{"compound": "AgF12Mn4", "space_group": "Im-3m", "method": "GGA-PBE", "formation enthalpy [eV/atom]": -2.27}